[r2SCAN+rVV10] Cs4FeSe4 [P42/nmc]: electron effective mass in the ab plane = 4.7 m_0, electron effective mass along c = 1.9 m_0
[r2SCAN+rVV10] CaPb₂SnBr₈ [#10]: ⟨q_Bader⟩(Ca) = 1.57 e, ⟨q_Bader⟩(Pb) = 1.23 e, ⟨q_Bader⟩(Sn) = 1.23 e, ⟨q_Bader⟩(Br) = -0.66 e
[r2SCAN] Y₄MgAu [#216]: Y 4d PDOS at E_F (states/eV/Y atom) = 1.13, Au 5d PDOS at E_F (states/eV/Au atom) = 0.060
[r2SCAN] TaNi₂Rh [#38]: bare Drude plasma energy = 2.07 eV, lowest bulk plasmon energy = 15.44 eV, solar absorptance α_s (opaque) = 40 %, daylight transmittance of a 10 nm film = 11 %, bandwidth of hyperbolic dispersion = 0.00 eV, ⟨ε_2^inter⟩ (800–2500 nm) = 39